Within HSE06, Mg₂AsP₇ (P1, No. 1) is found to have an average distance d_avg from As to the 2 nearest atoms of 2.294 Å. Within r²SCAN, BiZnCaBaAs (Cmc2₁, No. 36) is found to have an average distance d_avg from As to the 2 nearest atoms of 2.605 Å.